crystal; case; method; remark; effective U of the defect [eV]
N on O's site in amorphous InGaZnO4 of low density (4.75 g/cm³); at an O site originally bonded to Ga at 1.81 Å, In at 2.05 Å, In at 2.21 Å; r²SCAN; "a learned potential made the glass; not checked against measurements, and a related check on crystals missed; a single hole may be bound too weakly; one site in one model; may include the glass's own relaxation"; 0.75